Calculated properties

* BPSG (Si28B6P4O75 model, Si:B:P = 14:3:2), reaction P=O + NH3 → P(NH2)-OH of one molecule with one P=O bond, at one 1.45 Å bond picked as typical, with the attacked P bonded to O at 1.45, O at 1.56, O at 1.56 and O at 1.58 Å, and the double bond's O to 1 P: r2SCAN+rVV10 (remark: barely checked against measurements; the glass is a bond-switching model; probably about 0.2 eV too low, to judge by coupled cluster on molecules) transition-state energy (relative to the free gas and the empty glass) 1.43 eV
* amorphous SiO2 with 4.1 OH per nm², reaction O-H* + Ru(EtCp)(NC4H4) → O-Ru(NC4H4)* + EtCpH (Ru(EtCp)(NC4H4) = (ethylcyclopentadienyl)(pyrrolyl)ruthenium), 1.45 nm² cell: HSE06-D3(BJ)//r2SCAN+rVV10 (remark: r2SCAN+rVV10 missed its lab check on barriers; a lower path may exist; one patch of a glass that a learned potential made; the reference surface relaxed to a lower form; the slab has a lower form) transition-state energy (relative to the separated reactants) 0.52 eV
* bare Ru(0001), reaction HfCl4 → HfCl3* + Cl* at a full inhibitor layer of iodoethane (bound by EtI → C2H4* + I* + ½ H2; 2.5 per nm²), less one molecule per cell,, 1.57 nm² cell: r2SCAN+rVV10 (remark: not checked against measurements; from a constrained structure, not a true saddle) transition-state energy (relative to the separated reactants) -2.25 eV, activation barrier (from the adsorbed state) 0.54 eV, shift of the transition-state energy by the inhibitor (inhibited less uninhibited surface, each at its best site) 0.57 eV
* clean W(110) surface, reaction [C3H8N]* + Hf(NMe2)4 → NMe2* + [C3H8N]Hf(NMe2)3* (Hf(NMe2)4 = tetrakis(dimethylamido)hafnium) at a full inhibitor layer of trimethylamine (bound by NMe3 → C3H8N* + ½ H2; 3.4 per nm²), less one molecule per cell,, 1.48 nm² cell: optB88-vdW//r2SCAN+rVV10 (remark: not checked against measurements; an unconfirmed saddle) transition-state energy (relative to the separated reactants) 0.81 eV, activation barrier (from the adsorbed state) 1.82 eV
* amorphous HfO2 with 6.7 OH per nm², reaction [I]* + HfCl4 → Cl* + [I]HfCl3* at a full inhibitor layer of iodoethane (bound by EtI → C2H5* + I*; 1.7 per nm²), less one molecule per cell,, 1.19 nm² cell: rev-vdW-DF2//r2SCAN+rVV10 (remark: not checked against measurements; one patch of a glass that a learned potential made) transition-state energy (relative to the separated reactants) -0.19 eV, activation barrier (from the adsorbed state) 1.87 eV, reaction energy (from the separated reactants to the separated products) 0.16 eV
* amorphous Al2O3 with 7.2 OH/nm², reaction [CH3O3S]* + Mo(CO)6 → [CH3O3S]Mo(CO)5* + CO at a full inhibitor layer of methanesulfonic acid (bound by MeSO3H + OH* → CH3SO3* + H2O; 3.6 per nm²), less one molecule per cell,, 1.11 nm² cell: r2SCAN+rVV10 (remark: not checked against measurements; one patch of a glass that a learned potential made; the slab has a lower form) transition-state energy (relative to the separated reactants) 0.75 eV, activation barrier (from the adsorbed state) 1.50 eV, reaction energy (from the separated reactants to the adsorbed products) 0.27 eV, reaction energy (from the separated reactants to the separated products) 0.28 eV
* a-Si3N4 with an areal density of 4.3 per nm² for NH2 and 4.3 per nm² for NH, reaction N-H* + Ru(tmm)(CO)3 → N-Ru(CO)3(tmm·H)* (Ru(tmm)(CO)3 = tricarbonyl(trimethylenemethane)ruthenium) at a full inhibitor layer of CF3COOH (bound by CF3COOH + NH2* → C2O2F3* + NH3; 3.4 per nm²), 1.16 nm² cell: HSE06-D3(BJ)//r2SCAN+rVV10 (remark: not checked against measurements; from a constrained structure, not a true saddle; its edge-sharing tetrahedra may be unusually reactive; one patch of a glass that a learned potential made; the slab has a lower form; the true top may be higher) transition-state energy (relative to the separated reactants) 1.91 eV, activation barrier (from the adsorbed state) 2.34 eV, shift of the transition-state energy by the inhibitor (inhibited less uninhibited surface, each at its best site) 1.55 eV
* clean (100)-oriented TiN surface, reaction [C5H7O2]* + Ru(PhEt)(Et-chd) → [C5H7O2]Ru(PhEt)* + Et-chd (Ru(PhEt)(Et-chd) = (1-ethyl-1,4-cyclohexadiene)(ethylbenzene)ruthenium) at a full inhibitor layer of acetylacetone (enol) (bound by Hacac → C5H7O2* + ½ H2; 3.4 per nm²), less one molecule per cell,, 1.78 nm² cell: r2SCAN+rVV10 (remark: not checked against measurements; a higher saddle may lie on the way; from a constrained structure, not a true saddle) transition-state energy (relative to the separated reactants) 1.60 eV
* bare Mo(110), reaction Hf(NMe2)4 → Hf(NMe2)3* + NMe2* (Hf(NMe2)4 = tetrakis(dimethylamido)hafnium) at a full inhibitor layer of butylphosphonic acid (bound by BuPO3H2 → PC4H10O3* + ½ H2; 5.9 per nm²), 1.54 nm² cell: optB88-vdW//r2SCAN+rVV10 (remark: not checked against measurements; a structure isn't fully relaxed; a surface atom is drawn up, over an unknown barrier; an inhibitor lifts off the surface, over an unknown barrier; includes a rearrangement of the surface; its electronic state is in doubt; the inhibitors move aside, over an unknown barrier; the top may be a constrained point on the way into the layer) transition-state energy (relative to the separated reactants) 5.55 eV, shift of the transition-state energy by the inhibitor (inhibited less uninhibited surface, each at its best site) 8.31 eV
* amorphous phase of ZrSiO4, reaction Zr-O + H2O → Zr-OH + H-O of one molecule with one Zr-O bond, at one 2.09 Å bond picked for a low transition state, with the attacked Zr bonded to 5 O, and the leaving O to 3 Zr at angles of 98° and 149° to the bond: PBE0-D3(BJ) on r2SCAN+rVV10 geometries (remark: barely checked against measurements; a learned potential made the glass; other bonds change too; probably about 0.2 eV too low, to judge by coupled cluster on molecules; the search is unsure in glasses with a metal; the attacked bond doesn't fully break) transition-state energy (relative to the free gas and the empty glass) -0.81 eV, activation barrier (from the molecule's lowest state beside the bond) 0.46 eV
* amorphous Ta2O5 with 4.7 OH/nm², reaction [C6H5N]H* + Hf(NMe2)4 → [C6H5N]Hf(NMe2)3* + HNMe2 (Hf(NMe2)4 = tetrakis(dimethylamido)hafnium) at a full inhibitor layer of aniline (bound by aniline + OH* → C6H6N* + H2O; 3.9 per nm²), 1.27 nm² cell: optB88-vdW//r2SCAN+rVV10 (remark: not checked against measurements; from a constrained structure, not a true saddle; one patch of a glass that a learned potential made; the slab has a lower form) transition-state energy (relative to the separated reactants) 0.41 eV, activation barrier (from the adsorbed state) 1.42 eV
* clean Cu(111) surface, reaction Ru(tmm)(CO)3 → Ru(tmm)(CO)2* + CO* (Ru(tmm)(CO)3 = tricarbonyl(trimethylenemethane)ruthenium) at a full inhibitor layer of CF3COOH (bound by CF3COOH → C2O2F3* + ½ H2; 6.1 per nm²), less one molecule per cell,, 1.48 nm² cell: r2SCAN+rVV10 (remark: not checked against measurements; a surface atom is drawn up, over an unknown barrier; an unconfirmed saddle; the inhibitors move aside, over an unknown barrier) transition-state energy (relative to the separated reactants) 1.62 eV, activation barrier (from the adsorbed state) 2.28 eV, shift of the transition-state energy by the inhibitor (inhibited less uninhibited surface, each at its best site) 2.37 eV